Q: What does PBEsol give for hexagonal BaCdSn (P63mc)?
A: The bulk modulus K is 36 GPa.